{"compound": "Ni2BiPO7", "space_group": "Cm", "system": "on the lattice of Ni2VPO7", "method": "r2SCAN+rVV10", "magnetic moment [μB per atom]": 0.36}
{"compound": "NaLiSrSiO4", "space_group": "I-4, tetragonal", "system": "-3% equibiaxial strain in (001)", "method": "DFT-LDA", "mean high-frequency relative permittivity": 3.004, "direction-averaged n(0)": 1.733, "refractive index difference n_e − n_o": 0.016}
{"compound": "Al5P3Sb2", "space_group": "R3m, rhombohedral", "method": "DFT (PBEsol)", "remark": "doubtful: the gap is so narrow that the bands may be inverted", "m_e* [mₑ]": 0.34}
{"compound": "Pb2AlTaO6", "space_group": "Fm-3m", "system": "at 4.5 GPa", "method": "SevenNet-0 (machine-learned potential)", "remark": "without LO-TO splitting", "highest-frequency Γ mode without LO–TO splitting [1/cm]": 844}